According to r²SCAN+rVV10, AlBN2 in Pm (+2.4% biaxial strain in the (100) plane) has a longest distance from B to its first shell of neighbours of 1.366 Å and a strain normal to the (100) plane of -1.179 %.